Computed values

compound; case; method; remark; harm. freq. [cm^-1]
low-cristobalite SiO2(101) (single-silanol coverage: 4.9 nm⁻²); "band of the bend of OH bonded to Si (the higher in wavenumber of 2 such; one mode per cell) at the reacting site before the step Zn-O-H* + Hf(NMe2)4 → Zn-O-Hf(NMe2)3* + HNMe2 (earlier: ZnMe2 binds at O-H and loses Me as CH4, then H2O replaces the grafted group's Me with OH, releasing CH4), 1.6 nm² surface cell"; GGA-PBEsol; such values missed their lab check in r2SCAN+rVV10; 1187